First-principles data

orthorhombic Fe1 La1 Si2 in Cmcm, (100) face, 8.2 Å film
functional: BEEF-vdW
density of electronic states g(E) within roughly 0.2 eV on either side of the Fermi level: 0.705 states/eV per atom
near-E_F spin polarization: -20.27 %
highest spin magnetic moment among all atomic sites: 2.043 Bohr magnetons

rhombohedral Co1 Ni2 Ru1 in R-3m, (10-10) face, 4.4 Å film
functional: r2SCAN
density of electronic states g(E) within roughly 0.2 eV on either side of the Fermi level: 1.301 states/eV per atom
near-E_F spin polarization: -39.11 %
highest spin magnetic moment among all atomic sites: 2.053 Bohr magnetons

trigonal Al6 Cu1 Pt3 in P3m1, (11-20) face, 8.4 Å film
functional: LDA
remark: doubtful
density of electronic states g(E) within roughly 0.2 eV on either side of the Fermi level: 0.379 states/eV per atom

Ti4VGa5 in P4/mmm, (110) surface, 3.9 Å film
functional: PBEsol
density of electronic states g(E) within roughly 0.2 eV on either side of the Fermi level: 0.837 states/eV per atom
near-E_F spin polarization: -47.96 %
highest spin magnetic moment among all atomic sites: 0.732 Bohr magnetons

orthorhombic Ba2 Ir1 O3 in Immm, (010) face, 8.0 Å film
functional: r2SCAN
density of electronic states g(E) within roughly 0.2 eV on either side of the Fermi level: 0.416 states/eV per atom

tetragonal C1 Ge1 Si1 in I4_1md, (100) face, 10.0 Å film
functional: vdW-DF2
density of electronic states g(E) within roughly 0.2 eV on either side of the Fermi level: 0.276 states/eV per atom

trigonal S1 Zr2 in P-3m1, (11-20) face, 7.0 Å film
functional: HISS
density of electronic states g(E) within roughly 0.2 eV on either side of the Fermi level: 0.510 states/eV per atom

cubic Mg1 Ti1 Zn2 in Fm-3m, (110) face, 11.1 Å film
functional: PBEsol
density of electronic states g(E) within roughly 0.2 eV on either side of the Fermi level: 0.669 states/eV per atom

orthorhombic Mg2 Pd3 Pt1 in Cmmm
functional: optPBE-vdW
density of electronic states g(E) within roughly 0.2 eV on either side of the Fermi level: 0.450 states/eV per atom

orthorhombic In1 Pd2 in Pnma, (001) face, 4.1 Å film
functional: PBEsol
density of electronic states g(E) within roughly 0.2 eV on either side of the Fermi level: 0.572 states/eV per atom

rhombohedral Pd2 Te3 in R-3m, (11-20) face, 8.1 Å film
functional: r²SCAN+rVV10
density of electronic states g(E) within roughly 0.2 eV on either side of the Fermi level: 0.465 states/eV per atom

theta-Al2Cu, (101) face, 9.4 Å film
functional: LDA
density of electronic states g(E) within roughly 0.2 eV on either side of the Fermi level: 0.408 states/eV per atom